Computed values

Within r2SCAN+rVV10 shifted to the HSE06 gap, C9H16N3O5P (space group #2) is found to have an onset of direct absorption at 1 per μm of 4.38 eV, a calculated onset above band gap of 0.05 eV, an onset of direct absorption at 10 per μm of 4.88 eV, a direct absorption at 589 nm of 0.00 per μm and an efficiency of an ideal solar cell 0.5 μm thick by direct absorption of 0.0 %.
Within r2SCAN shifted to the HSE06 gap, TlCuAsO4 (space group #15) is found to have an onset of direct absorption at 1 per μm of 3.46 eV, a calculated onset above band gap of 0.08 eV, an onset of direct absorption at 10 per μm of 3.58 eV, a direct absorption at 589 nm of 0.00 per μm and an efficiency of an ideal solar cell 0.5 μm thick by direct absorption of 1.4 %.
BaGa2O3S (space group #44) was studied in r2SCAN shifted to the HSE06 gap, where its onset of direct absorption at 1 per μm equals 4.48 eV, its calculated onset above band gap equals 0.10 eV, its onset of direct absorption at 10 per μm equals 5.26 eV, its direct absorption at 589 nm equals 0.00 per μm and its efficiency of an ideal solar cell 0.5 μm thick by direct absorption equals 0.0 %.
Within r2SCAN shifted to the HSE06 gap, ThP2N4 (space group #5) is found to have an onset of direct absorption at 1 per μm of 3.21 eV, a calculated onset above band gap of 0.20 eV, an onset of direct absorption at 10 per μm of 4.05 eV, a direct absorption at 589 nm of 0.00 per μm and an efficiency of an ideal solar cell 0.5 μm thick by direct absorption of 2.5 %.
Within r2SCAN shifted to the HSE06 gap, LiIr(SO4)2 (space group #12) is found to have an onset of direct absorption at 1 per μm of 4.07 eV, a calculated onset above band gap of 0.43 eV, an onset of direct absorption at 10 per μm of 6.02 eV, a direct absorption at 589 nm of 0.00 per μm and an efficiency of an ideal solar cell 0.5 μm thick by direct absorption of 0.1 %.
Within r2SCAN shifted to the HSE06 gap, AgPO3 (space group P21/c) is found to have an onset of direct absorption at 1 per μm of 4.66 eV, a calculated onset above band gap of 0.84 eV, an onset of direct absorption at 10 per μm of 6.31 eV, a direct absorption at 589 nm of 0.00 per μm and an efficiency of an ideal solar cell 0.5 μm thick by direct absorption of 0.0 %.
KCaGeBr5 (space group #15) was studied in r2SCAN+rVV10 shifted to the HSE06 gap, where its onset of direct absorption at 1 per μm equals 4.13 eV, its calculated onset above band gap equals 0.09 eV, its onset of direct absorption at 10 per μm equals 4.29 eV, its direct absorption at 589 nm equals 0.00 per μm and its efficiency of an ideal solar cell 0.5 μm thick by direct absorption equals 0.0 %.
Within r2SCAN shifted to the HSE06 gap, Cs2Cd3F8 (space group C2/m) is found to have an onset of direct absorption at 1 per μm of 6.58 eV, a calculated onset above band gap of 0.76 eV, an onset of direct absorption at 10 per μm of 7.25 eV, a direct absorption at 589 nm of 0.00 per μm and an efficiency of an ideal solar cell 0.5 μm thick by direct absorption of 0.0 %.
Within r2SCAN shifted to the HSE06 gap, Y2AgCuO4 (space group #187) is found to have an onset of direct absorption at 1 per μm of 4.02 eV, a calculated onset above band gap of 0.61 eV, an onset of direct absorption at 10 per μm of 4.28 eV, a direct absorption at 589 nm of 0.00 per μm and an efficiency of an ideal solar cell 0.5 μm thick by direct absorption of 0.0 %.
NaHgRhF6 (space group #163) was studied in r2SCAN shifted to the HSE06 gap, where its onset of direct absorption at 1 per μm equals 3.50 eV, its calculated onset above band gap equals 0.14 eV, its onset of direct absorption at 10 per μm equals 3.63 eV, its direct absorption at 589 nm equals 0.00 per μm and its efficiency of an ideal solar cell 0.5 μm thick by direct absorption equals 1.3 %.
Within r2SCAN+rVV10 shifted to the HSE06 gap, C12H17BrO2 (space group #2) is found to have an onset of direct absorption at 1 per μm of 4.48 eV, a calculated onset above band gap of 0.05 eV, an onset of direct absorption at 10 per μm of 6.15 eV, a direct absorption at 589 nm of 0.00 per μm and an efficiency of an ideal solar cell 0.5 μm thick by direct absorption of 0.0 %.
Within r2SCAN+rVV10 shifted to the HSE06 gap, C6H18Cl4N2Pd (space group P-1) is found to have an onset of direct absorption at 1 per μm of 2.87 eV, a calculated onset above band gap of 0.03 eV, an onset of direct absorption at 10 per μm of 2.87 eV, a direct absorption at 589 nm of 0.00 per μm and an efficiency of an ideal solar cell 0.5 μm thick by direct absorption of 6.0 %.
Within r2SCAN+rVV10 shifted to the HSE06 gap, La2NIBr2 (space group #12) is found to have an onset of direct absorption at 1 per μm of 2.96 eV, a calculated onset above band gap of 0.26 eV, an onset of direct absorption at 10 per μm of 4.10 eV, a direct absorption at 589 nm of 0.00 per μm and an efficiency of an ideal solar cell 0.5 μm thick by direct absorption of 4.6 %.
Within r2SCAN shifted to the HSE06 gap, CaGe4O9 (space group C2) is found to have an onset of direct absorption at 1 per μm of 5.26 eV, a calculated onset above band gap of 0.09 eV, an onset of direct absorption at 10 per μm of 6.37 eV, a direct absorption at 589 nm of 0.00 per μm and an efficiency of an ideal solar cell 0.5 μm thick by direct absorption of 0.0 %.
C20H14O10Zn (space group #2) was studied in r2SCAN+rVV10 shifted to the HSE06 gap, where its onset of direct absorption at 1 per μm equals 3.52 eV, its calculated onset above band gap equals 0.02 eV, its onset of direct absorption at 10 per μm equals 3.54 eV, its direct absorption at 589 nm equals 0.00 per μm and its efficiency of an ideal solar cell 0.5 μm thick by direct absorption equals 1.2 %.
NaGdCl4 (space group #2) was studied in r2SCAN+rVV10 shifted to the HSE06 gap, where its onset of direct absorption at 1 per μm equals 5.92 eV, its calculated onset above band gap equals 0.16 eV, its onset of direct absorption at 10 per μm equals 6.08 eV, its direct absorption at 589 nm equals 0.00 per μm and its efficiency of an ideal solar cell 0.5 μm thick by direct absorption equals 0.0 %.